Calculated properties

gas-phase abstraction Rh(EtCp)(chd) + CH3 → Rh(cyclo[CH2CHCHCHCHCH])(EtCp) + CH4, chd: 1,3-cyclohexadiene | PW6B95-D3(BJ)//ωB97X-D3(BJ) (remark: the same calculation in ωB97M-V missed its lab check on transition metals' reaction enthalpies) | Δ$_{r}$H(298 K): -107.4 kJ/mol
β-Si3N4 [P63/m], interstitial Ir, charge +2, spin 1/2, about Ci symmetry, nucleus: Si with 4 N at 1.71 to 1.78 Å, 2.8 Å from the atom with the most spin, mean of 2 alike | DFT-HSE06 | integrated spin magnetization in the atom's Voronoi volume: -0.001 electrons
Cl dopant at the O site of amorphous Ga-Zn-O with cation ratio Ga:Zn = 2:1, in place of an O atom that had three Ga nearest neighbors at 1.86, 1.92 and 2.02 Å | DFT-HSE06 (remark: a learned potential made the glass; not checked against measurements; one site in one model) | Fermi level, counted upwards from the conduction band minimum, at which the ion takes two electrons and parts into a neutral O vacancy and a distant ion (charge +1): 0.66 eV
amorphous InGaZnO4, O vacancy (charge +2) | DFT-r2SCAN (remark: not checked against measurements; a learned potential made the glass; with the core hole its sign may differ; some sites include a lasting rearrangement of the glass) | 1σ spread over 71 sites of the initial-state O 1s core-level shift, site-averaged over O atoms within 4 Å of the defect, relative to those atoms without the defect: 0.14 eV
ZrO$_{2}$:Ti (12.5 cat%) in the monoclinic P21/c phase, 0% biaxial strain relative to the polar phase's (001) plane, lowest-energy orientation for this phase, one Zr$_{28}$Ti$_{4}$O$_{64}$ SQS cell | r²SCAN+rVV10 (remark: not checked against measurements) | ΔE vs. polar Pca21 film: -31.9 meV per formula unit
amorphous In-Ga-Zn oxide (In:Ga:Zn = 3:1:1), O atom (bonded to 3 In and 1 Zn; 2.59 Å from the defect) at an O vacancy holding two H (charge 0; as two H on metals; the missing O was bonded to 4 In; nearest metals In at 2.1 Å, In at 2.2 Å, In at 2.4 Å, In at 2.6 Å and In at 3.8 Å) | DFT-r2SCAN (remark: not checked against measurements; a learned potential made the glass; the structure isn't a minimum in HSE06; with the core hole its sign may differ) | initial-state contribution to the O 1s binding energy shift from the average over O atoms in the defect-free film: 0.24 eV | O 1s BE shift (initial state only, same atom, defective minus pristine): 0.32 eV
sixfold-coordinated site on the α-AlF$_{3}$ (01$\bar{1}$2) surface, ligand transfer F* + Sn(acac)2 → acac* + SnF(acac), which hands acac to a top Al atom (originally bonded to 6 F), lateral cell area of 1.92 nm² | RPBE//r²SCAN+rVV10 (remark: not checked against measurements) | adsorption energy E$_{ads}$ prior to reaction, with negative values for exothermic adsorption: -0.11 eV | reaction energy from the separated reactants to the adsorbed products, before desorption: -1.62 eV | ΔE$_{rxn}$ (separated reactants → separated products, lowest-energy surface configuration found): -0.81 eV
single C atom inserted into amorphous Ta$_{50}$N$_{32}$O$_{18}$, single amorphous cell, rate-limiting saddle of the minimum-barrier percolation path, nearby Ta at 2.02, 2.03, 2.16 and 2.20 Å, without ZPE correction | PBEsol on rescaled r²SCAN geometries (remark: not checked against measurements; a cell of the glass isn't fully settled; the settled glass's own saddles weren't calculated, which makes the barrier unsure; a most stable site has a host atom moved to another place, and a lower one may have been missed; for H in metallic glasses such barriers are mostly above the measured ones; a learned potential made the glass) | activation energy for diffusion Q$_{d}$: 3.31 eV
reaction CoCl2* + Al* → AlCl* + CoCl* on Al/Co-terminated CoAl(110) precovered with 14.3 Al per nm², simulation cell of 0.91 nm² in the surface plane | optB88-vdW//rev-vdW-DF2 (remark: the same calculation in rev-vdW-DF2 missed its lab check on clean surfaces' barriers; an adsorbed state may be short-lived; it may split as it lands; the barrier may be too low, as DFT didn't follow the whole path; DFT didn't follow the whole path; the top lies below the separated reactants or products) | reaction barrier referenced to the separately adsorbed reactants: -0.02 eV
a-InGaZnO (In:Ga:Zn = 2:3:1), Ga atom (bonded to 4 O at 1.78 to 1.86 Å), defect-free, melt-quenched sample 8 | HSE06 on r²SCAN geometries (remark: such values missed their lab check; a learned potential made the glass) | ⁷¹Ga quadrupolar coupling constant C_Q: 20.1 MHz
4H-SiC [P63mc], P on C's site next to vanadium (V, which isn't a vacancy) on Si's site, 4H polytype, charge 0, spin 1, on the quasi-cubic site of C and the quasi-cubic site of Si, about C3v symmetry, nucleus: P with 3 Si at 2.15 to 2.16 Å and 1 V at 2.28 Å, part of the defect, 2.28 Å from the atom with the most spin | DFT-HSE06 | integrated spin magnetization in the atom's Voronoi volume: 0.018 electrons | s-projected spin magnetization within the atom's PAW sphere: -0.007 electrons | local p-channel spin population (PAW-sphere projection): -0.021 electrons | d-orbital spin population in the atom's PAW sphere: 0.019 electrons
NH$_{3}$* dissociation to NH$_{2}$* + H* on F/Rh(111) with 11.9 F atoms/nm², simulation cell of 1.01 nm² in the surface plane | r²SCAN+rVV10//rev-vdW-DF2 (remark: not checked against measurements; the layer rearranges into a higher form than its reference, and a lower one may exist; the slab's lower magnetic state isn't used) | energy change of the surface reaction, each species adsorbed on its own: 2.02 eV
AlN, platinum incorporated on the aluminum sublattice, charge -2, spin 1/2, about C1 symmetry, nucleus: Al with 4 N at 1.82 to 1.90 Å, 3.02 Å from the atom with the most spin | PBEsol on HSE06 geometries | ²⁷Al nuclear quadrupole coupling constant (NQCC): -4.84 MHz | integrated spin magnetization in the atom's Voronoi volume: 0.012 electrons
short-circuited Mo(110)/Pca2_1-ZrO$_{2}$(001)/Mo(110) heterostructure, 8 cation planes thick, bcc Mo strained to fit the film, abrupt single-domain model, polarization counted from cubic fluorite, with 1/2 H added for each outermost cation at its top interface, polarized away from the top interface | r²SCAN+rVV10 (remark: not checked against measurements; includes any change in the interface's reconstruction) | uncorrected ΔE$_{H}$ vs. stoichiometric interface and H$_{2}$ (0 K): -0.44 eV per H added
SiO$_{2}$ α-quartz (0001) with 9.7 Q2 silanols per nm², subsequently modified by adding 0.7 HF per nm², recoil ejection of SiF(OH) from the surface, 18.82 eV recoil of SiF(OH) as a whole along the outward surface normal, 2 Si-O bonds to the surface, Si 3.17 Å below the highest atom, 1.44 nm² cell, 0 K, single trajectory, departing fragment = kicked atoms plus any ligands still attached, minus any atoms that broke away | r²SCAN molecular dynamics (remark: may be off, as the trajectory didn't conserve energy well) | F$_{restore}$ on the departing fragment, t = 7.22 fs: 8.76 eV/Å | F$_{restore}$ on the departing fragment, t = 14.74 fs: 9.99 eV/Å | F$_{restore}$ on the departing fragment, t = 24.45 fs: 9.49 eV/Å | F$_{restore}$ on the departing fragment, t = 38.94 fs: 5.41 eV/Å | F$_{restore}$ on the departing fragment, t = 62.89 fs: 2.35 eV/Å | F$_{restore}$ on the departing fragment, t = 95.36 fs: 0.40 eV/Å
formation of MoH(CH$_{2}$CHCHCH$_{2}$)$_{2}$(NH$_{2}$) from Mo(CH$_{2}$CHCHCH$_{2}$)$_{2}$ and NH$_{3}$ by gas-phase oxidative addition | ωB97M-V//ωB97X-D3(BJ) (remark: this method missed its lab check on activation energies) | enthalpy of activation at 298 K (singlet pathway, from separated reactants): 18.5 kJ/mol